Relaxed structures from a DFT study of interstitial C at the C core of the Lomer edge dislocation in SiC (F-43m)

They can include metastable forms and reference structures, such as a clean host or a free molecule. Learned potentials proposed many of the starting structures, and made any amorphous part.

The defect in the dipole's cell (C281Si280, charge -1, net moment 1 μB), relaxed in r2SCAN:
561
Lattice="15.3561 -15.482 -1.5404 15.3562 15.482 1.5401 0 0 12.3218" pbc="T T T"
Si 15.355 -13.788 0.005
C 17.004 -12.704 0.001
C 14.018 -12.56 0.031
Si 15.766 -9.376 0.004
Si 18.836 -9.435 0.002
Si 12.75 -9.31 0.004
Si 9.734 -9.215 -0.005
C 20.435 -8.352 0.002
C 14.287 -8.252 0.003
C 17.326 -8.291 0.002
C 8.191 -8.199 -0.001
C 11.274 -8.206 0.001
Si 6.646 -5.166 -0.001
Si 9.721 -5.165 -0.001
Si 12.729 -5.074 0
Si 15.724 -4.988 0
Si 18.809 -4.951 0.001
Si 21.945 -4.897 0.003
Si 25.099 -4.889 0.003
C 8.183 -4.178 -0.001
C 5.174 -4.061 0
C 11.191 -4.059 0
C 14.155 -3.906 0
C 17.203 -3.861 0
C 20.318 -3.801 0.002
C 26.727 -3.801 0.004
C 23.503 -3.728 0.004
Si 7.035 -1.043 0
Si 9.331 -1.042 0
Si 4.182 -0.676 0
Si 12.183 -0.677 0
Si 1.139 -0.566 0
Si 15.22 -0.583 0
Si 25.063 -0.577 0.01
Si 18.284 -0.519 -0.001
Si 21.366 -0.398 0.01
Si 28.761 -0.448 0.007
Si 24.982 1.928 1.418
C 15.077 -14.89 1.536
Si 17.141 -11.616 1.544
C 18.773 -10.552 1.543
Si 8.187 -7.19 1.538
Si 11.27 -7.189 1.54
Si 14.288 -7.19 1.543
Si 17.327 -7.185 1.543
Si 20.43 -7.207 1.544
Si 23.537 -7.212 1.544
C 6.64 -6.18 1.539
C 9.731 -6.177 1.54
C 12.774 -6.117 1.541
C 15.787 -6.077 1.542
C 18.864 -6.073 1.543
C 21.976 -6.048 1.546
Si 8.182 -3.177 1.54
Si 5.245 -3.019 1.54
Si 11.117 -3.018 1.54
Si 14.029 -2.823 1.541
Si 17.079 -2.762 1.542
Si 20.227 -2.681 1.547
Si 26.783 -2.672 1.537
C 6.766 -2.051 1.54
C 9.597 -2.05 1.54
C 3.926 -1.759 1.54
C 12.435 -1.758 1.54
C 15.449 -1.67 1.54
C 18.532 -1.615 1.54
C 28.492 -1.584 1.527
C 21.724 -1.503 1.546
Si 6.242 1.436 1.541
Si 10.135 1.436 1.541
Si 3.067 1.606 1.541
Si 13.319 1.599 1.541
Si 16.407 1.664 1.541
Si 19.427 1.758 1.54
Si 22.25 2.079 1.55
C 8.191 2.409 1.541
C 4.794 2.66 1.541
C 11.59 2.656 1.541
C 14.755 2.759 1.541
C 17.806 2.831 1.541
C 20.699 3.047 1.547
C 23.629 3.217 1.489
Si 6.624 5.946 1.542
Si 9.753 5.946 1.542
Si 12.902 6.04 1.541
Si 15.984 6.084 1.541
Si 18.999 6.156 1.539
Si 22.019 6.251 1.533
C 8.187 7.108 1.542
C 11.297 7.128 1.542
C 14.416 7.177 1.541
C 17.456 7.215 1.54
C 20.472 7.259 1.538
Si 18.994 10.406 1.54
Si 12.898 10.536 1.542
Si 15.99 10.498 1.541
C 14.502 11.628 1.541
C 17.562 11.574 1.54
Si 14.117 -11.513 1.564
C 15.698 -10.454 1.554
C 12.698 -10.351 1.552
Si 23.486 -2.598 1.57
C 25.186 -1.598 1.586
Si 27.788 1.901 1.597
C 26.441 3.096 1.561
C 24.372 1.038 3.049
Si 23.585 4.226 3.039
Si 15.317 -13.809 3.08
C 16.977 -12.716 3.08
C 13.93 -12.634 3.082
Si 15.761 -9.376 3.088
Si 18.832 -9.436 3.083
Si 12.743 -9.307 3.086
Si 9.727 -9.217 3.077
C 20.433 -8.354 3.084
C 14.283 -8.251 3.085
C 17.324 -8.29 3.086
C 8.188 -8.201 3.078
C 11.267 -8.206 3.081
Si 6.646 -5.166 3.079
Si 9.721 -5.164 3.08
Si 12.729 -5.072 3.081
Si 15.726 -4.986 3.082
Si 18.813 -4.949 3.084
Si 21.949 -4.9 3.093
Si 25.108 -4.889 3.087
C 8.183 -4.178 3.08
C 5.175 -4.061 3.08
C 11.191 -4.059 3.08
C 14.157 -3.905 3.081
C 17.207 -3.86 3.082
C 20.325 -3.801 3.087
C 26.737 -3.798 3.083
C 23.507 -3.736 3.102
Si 7.034 -1.042 3.08
Si 9.333 -1.04 3.08
Si 4.176 -0.677 3.08
Si 12.192 -0.677 3.08
Si 1.124 -0.576 3.079
Si 15.244 -0.582 3.08
Si 18.349 -0.517 3.079
Si 28.726 -0.498 3.073
Si 21.546 -0.373 3.075
Si 25.51 -0.401 3.063
C 5.899 0.377 3.08
C 10.473 0.377 3.081
C 2.804 0.52 3.079
C 13.57 0.516 3.08
C 16.657 0.576 3.08
C 19.757 0.668 3.078
C 27.348 0.703 3.063
C 22.743 1.046 3.067
Si 8.19 3.578 3.082
Si 4.915 3.765 3.082
Si 11.467 3.762 3.082
Si 14.607 3.851 3.081
Si 17.659 3.917 3.081
Si 20.614 4.09 3.079
Si 26.497 4.117 3.085
C 6.601 4.784 3.082
C 9.779 4.783 3.082
C 12.97 4.921 3.082
C 16.066 4.992 3.081
C 19.058 5.104 3.082
C 22.044 5.229 3.062
C 25.078 5.266 3.076
Si 11.292 8.278 3.083
Si 14.403 8.29 3.081
Si 17.443 8.284 3.08
Si 20.465 8.283 3.078
C 9.734 9.438 3.085
C 12.859 9.406 3.082
C 15.94 9.401 3.08
C 18.956 9.356 3.08
Si 14.608 12.741 3.074
Si 17.681 12.663 3.08
C 16.259 13.819 3.077
C 15.07 -14.898 4.621
Si 14.08 -11.551 4.621
Si 17.127 -11.623 4.621
C 18.764 -10.557 4.621
C 15.674 -10.475 4.62
C 12.682 -10.365 4.619
Si 8.185 -7.191 4.619
Si 11.267 -7.188 4.62
Si 14.288 -7.186 4.621
Si 17.33 -7.181 4.622
Si 20.432 -7.207 4.625
Si 23.541 -7.212 4.625
C 6.64 -6.18 4.619
C 9.729 -6.177 4.62
C 12.773 -6.115 4.62
C 15.788 -6.074 4.621
C 18.868 -6.071 4.624
C 21.979 -6.049 4.629
Si 8.184 -3.176 4.62
Si 5.248 -3.019 4.62
Si 11.12 -3.017 4.62
Si 14.036 -2.821 4.621
Si 17.093 -2.757 4.621
Si 20.253 -2.669 4.622
Si 26.828 -2.67 4.622
Si 23.536 -2.552 4.625
C 6.768 -2.05 4.621
C 9.599 -2.049 4.62
C 3.928 -1.759 4.621
C 12.44 -1.758 4.621
C 15.46 -1.669 4.621
C 18.555 -1.612 4.621
C 28.525 -1.605 4.618
C 21.768 -1.488 4.622
C 25.316 -1.496 4.625
Si 6.235 1.435 4.621
Si 10.138 1.435 4.621
Si 3.05 1.602 4.621
Si 13.326 1.598 4.621
Si 16.418 1.661 4.621
Si 19.444 1.752 4.62
Si 27.656 1.767 4.619
Si 22.27 2.068 4.613
Si 24.853 2.065 4.597
C 8.19 2.409 4.622
C 4.784 2.658 4.621
C 11.594 2.655 4.621
C 14.761 2.757 4.621
C 17.817 2.827 4.62
C 20.711 3.035 4.618
C 26.395 3.054 4.62
C 23.561 3.3 4.608
Si 6.623 5.945 4.623
Si 9.753 5.945 4.623
Si 12.903 6.04 4.622
Si 15.985 6.084 4.621
Si 18.999 6.155 4.62
Si 22.021 6.244 4.609
C 8.187 7.107 4.624
C 11.299 7.128 4.623
C 14.417 7.177 4.621
C 17.457 7.215 4.621
C 20.475 7.255 4.615
Si 18.996 10.405 4.62
Si 12.902 10.536 4.621
Si 15.992 10.499 4.618
C 14.507 11.631 4.616
C 17.565 11.574 4.62
Si 15.317 -13.808 6.162
C 16.977 -12.715 6.161
C 13.93 -12.632 6.158
Si 15.761 -9.376 6.152
Si 18.832 -9.438 6.159
Si 12.742 -9.308 6.155
Si 9.727 -9.217 6.162
C 20.432 -8.357 6.161
C 14.283 -8.251 6.155
C 17.324 -8.291 6.156
C 8.188 -8.2 6.159
C 11.267 -8.206 6.158
Si 6.647 -5.167 6.16
Si 9.722 -5.165 6.16
Si 12.731 -5.072 6.16
Si 15.73 -4.984 6.161
Si 18.821 -4.945 6.162
Si 21.962 -4.886 6.163
Si 25.12 -4.883 6.164
C 8.184 -4.178 6.16
C 5.177 -4.062 6.16
C 11.192 -4.059 6.16
C 14.16 -3.904 6.161
C 17.213 -3.857 6.161
C 20.338 -3.792 6.163
C 26.749 -3.796 6.164
C 23.539 -3.704 6.165
Si 7.035 -1.041 6.161
Si 9.334 -1.04 6.161
Si 4.175 -0.677 6.161
Si 12.195 -0.677 6.161
Si 1.123 -0.578 6.162
Si 15.248 -0.583 6.161
Si 18.356 -0.517 6.162
Si 28.73 -0.51 6.163
Si 21.557 -0.371 6.164
Si 25.539 -0.372 6.166
C 5.897 0.377 6.161
C 10.475 0.377 6.161
C 2.8 0.518 6.161
C 13.573 0.515 6.161
C 16.662 0.575 6.161
C 19.762 0.668 6.161
C 27.332 0.68 6.163
C 22.736 1.057 6.161
C 24.371 1.06 6.159
Si 8.189 3.577 6.162
Si 4.909 3.763 6.162
Si 11.468 3.761 6.162
Si 14.609 3.85 6.161
Si 17.662 3.914 6.161
Si 20.619 4.085 6.16
Si 26.484 4.098 6.163
Si 23.559 4.26 6.16
C 6.598 4.782 6.162
C 9.779 4.782 6.162
C 12.971 4.921 6.162
C 16.068 4.991 6.161
C 19.06 5.1 6.159
C 22.027 5.249 6.158
C 25.076 5.264 6.159
Si 11.296 8.277 6.163
Si 14.405 8.291 6.161
Si 17.444 8.285 6.159
Si 20.468 8.278 6.159
C 9.74 9.439 6.166
C 12.863 9.407 6.162
C 15.942 9.403 6.159
C 18.959 9.354 6.159
Si 14.629 12.731 6.16
Si 17.687 12.661 6.16
C 16.266 13.815 6.16
C 15.077 -14.889 7.706
Si 17.139 -11.615 7.697
Si 14.114 -11.511 7.676
C 18.773 -10.553 7.699
C 15.698 -10.454 7.686
C 12.695 -10.35 7.687
Si 8.188 -7.191 7.701
Si 11.27 -7.19 7.7
Si 14.289 -7.19 7.697
Si 17.329 -7.185 7.698
Si 20.433 -7.207 7.698
Si 23.541 -7.212 7.701
C 6.641 -6.18 7.7
C 9.732 -6.178 7.7
C 12.775 -6.117 7.699
C 15.788 -6.077 7.699
C 18.867 -6.073 7.699
C 21.98 -6.049 7.697
Si 8.184 -3.177 7.701
Si 5.248 -3.019 7.701
Si 11.12 -3.018 7.701
Si 14.036 -2.821 7.701
Si 17.093 -2.758 7.702
Si 20.254 -2.668 7.704
Si 26.829 -2.668 7.706
Si 23.537 -2.549 7.705
C 6.768 -2.05 7.701
C 9.6 -2.049 7.701
C 3.929 -1.759 7.701
C 12.44 -1.758 7.701
C 15.459 -1.67 7.701
C 18.555 -1.612 7.702
C 28.526 -1.604 7.709
C 21.768 -1.486 7.707
C 25.319 -1.494 7.706
Si 6.235 1.435 7.701
Si 10.138 1.435 7.701
Si 3.049 1.602 7.702
Si 13.326 1.598 7.701
Si 16.418 1.661 7.702
Si 19.444 1.753 7.702
Si 27.655 1.769 7.708
Si 22.271 2.069 7.711
Si 24.853 2.066 7.731
C 8.19 2.409 7.702
C 4.784 2.658 7.702
C 11.594 2.655 7.702
C 14.761 2.757 7.701
C 17.816 2.827 7.701
C 20.71 3.036 7.701
C 26.395 3.056 7.702
C 23.56 3.302 7.709
Si 6.623 5.944 7.702
Si 9.754 5.945 7.702
Si 12.904 6.04 7.702
Si 15.985 6.085 7.7
Si 18.997 6.158 7.698
Si 22.019 6.247 7.708
C 8.188 7.106 7.703
C 11.3 7.127 7.703
C 14.418 7.178 7.702
C 17.455 7.217 7.699
C 20.473 7.257 7.702
Si 18.998 10.404 7.7
Si 12.91 10.534 7.703
Si 15.997 10.496 7.702
C 14.515 11.626 7.703
C 17.568 11.573 7.701
Si 15.35 -13.786 9.235
C 17.003 -12.704 9.239
C 14.014 -12.557 9.207
Si 15.766 -9.376 9.235
Si 18.837 -9.435 9.24
Si 12.749 -9.312 9.235
Si 9.734 -9.217 9.242
C 20.436 -8.353 9.24
C 14.287 -8.253 9.238
C 17.327 -8.291 9.238
C 8.191 -8.2 9.241
C 11.274 -8.206 9.24
Si 6.647 -5.167 9.241
Si 9.722 -5.166 9.241
Si 12.73 -5.074 9.24
Si 15.726 -4.988 9.24
Si 18.813 -4.95 9.239
Si 21.949 -4.898 9.234
Si 25.108 -4.887 9.241
C 8.184 -4.178 9.241
C 5.176 -4.062 9.241
C 11.192 -4.06 9.241
C 14.158 -3.906 9.24
C 17.206 -3.861 9.24
C 20.325 -3.8 9.239
C 26.739 -3.796 9.245
C 23.507 -3.732 9.228
Si 7.034 -1.042 9.241
Si 9.333 -1.041 9.241
Si 4.176 -0.677 9.242
Si 12.192 -0.677 9.241
Si 1.123 -0.575 9.244
Si 15.243 -0.582 9.242
Si 18.348 -0.516 9.243
C 5.899 0.377 9.242
C 10.473 0.377 9.242
C 2.804 0.52 9.243
C 13.569 0.516 9.242
C 16.656 0.576 9.242
C 19.754 0.67 9.243
Si 8.19 3.578 9.242
Si 4.915 3.765 9.241
Si 11.467 3.762 9.242
Si 14.606 3.851 9.241
Si 17.657 3.918 9.24
Si 20.611 4.097 9.236
Si 26.49 4.112 9.245
C 6.602 4.783 9.242
C 9.78 4.783 9.242
C 12.97 4.922 9.242
C 16.065 4.993 9.24
C 19.054 5.108 9.235
C 25.076 5.27 9.24
Si 11.296 8.278 9.243
Si 14.405 8.291 9.243
Si 17.444 8.285 9.242
Si 20.465 8.282 9.242
C 9.74 9.44 9.242
C 12.863 9.407 9.244
C 15.942 9.403 9.244
C 18.957 9.356 9.241
Si 14.629 12.732 9.246
Si 17.687 12.661 9.242
C 16.266 13.816 9.243
Si 28.725 -0.493 9.253
Si 21.545 -0.367 9.253
Si 25.508 -0.389 9.27
C 27.349 0.707 9.26
C 22.741 1.049 9.256
C 24.371 1.042 9.266
Si 23.582 4.228 9.281
C 22.041 5.234 9.252
Si 27.771 1.912 10.729
C 15.111 -14.868 10.781
Si 17.148 -11.613 10.781
Si 14.123 -11.513 10.779
C 15.704 -10.455 10.781
C 18.779 -10.55 10.782
C 12.707 -10.35 10.782
Si 8.188 -7.19 10.78
Si 11.272 -7.19 10.78
Si 14.289 -7.192 10.781
Si 17.328 -7.186 10.781
Si 20.431 -7.206 10.781
Si 23.538 -7.211 10.782
C 6.64 -6.18 10.781
C 9.733 -6.178 10.781
C 12.776 -6.117 10.781
C 15.787 -6.078 10.781
C 18.864 -6.074 10.781
C 21.977 -6.047 10.781
Si 8.182 -3.177 10.781
Si 5.245 -3.019 10.781
Si 11.117 -3.019 10.781
Si 14.029 -2.823 10.781
Si 17.078 -2.762 10.78
Si 20.226 -2.679 10.779
Si 26.782 -2.671 10.793
Si 23.487 -2.594 10.763
C 6.766 -2.051 10.781
C 9.598 -2.05 10.781
C 3.926 -1.759 10.782
C 12.435 -1.758 10.782
C 15.448 -1.67 10.782
C 18.53 -1.616 10.782
C 25.187 -1.599 10.752
C 28.493 -1.579 10.802
C 21.719 -1.496 10.786
Si 6.242 1.436 10.782
Si 10.135 1.436 10.782
Si 3.065 1.606 10.781
Si 13.319 1.599 10.781
Si 16.406 1.665 10.781
Si 19.426 1.762 10.779
Si 22.248 2.096 10.77
C 8.191 2.409 10.782
C 4.794 2.66 10.782
C 11.59 2.656 10.782
C 14.753 2.759 10.781
C 17.804 2.832 10.78
C 20.689 3.056 10.765
C 26.416 3.095 10.761
C 23.626 3.23 10.816
Si 6.625 5.946 10.782
Si 9.753 5.945 10.782
Si 12.903 6.04 10.782
Si 15.984 6.085 10.782
Si 18.998 6.156 10.78
Si 22.019 6.25 10.784
C 8.188 7.108 10.782
C 11.298 7.128 10.783
C 14.417 7.178 10.783
C 17.456 7.215 10.782
C 20.472 7.259 10.782
Si 18.995 10.405 10.782
Si 12.903 10.537 10.785
Si 15.992 10.499 10.786
C 14.506 11.632 10.789
C 17.564 11.575 10.783
Si 24.947 1.871 10.959
C 23.832 0.783 12.204
C 5.904 0.378 12.322
C 10.467 0.377 12.322
C 2.816 0.524 12.322
C 13.557 0.517 12.322
C 16.622 0.578 12.322
C 19.656 0.668 12.32
C 26.171 0.822 12.281
C 27.621 0.977 12.326
C 22.419 1.063 12.317
Si 8.191 3.578 12.323
Si 4.919 3.766 12.322
Si 11.466 3.762 12.323
Si 14.605 3.852 12.322
Si 17.657 3.918 12.321
Si 20.618 4.09 12.318
Si 26.511 4.111 12.311
Si 23.581 4.237 12.31
C 6.604 4.785 12.323
C 9.779 4.783 12.323
C 12.969 4.922 12.323
C 16.065 4.993 12.322
C 19.058 5.103 12.321
C 22.04 5.238 12.322
C 25.087 5.268 12.322
Si 11.292 8.278 12.324
Si 14.403 8.291 12.323
Si 17.443 8.284 12.322
Si 20.464 8.283 12.321
C 9.734 9.439 12.323
C 12.859 9.407 12.324
C 15.94 9.401 12.323
C 18.956 9.357 12.322
Si 14.608 12.744 12.331
Si 17.681 12.663 12.323
C 16.259 13.82 12.325
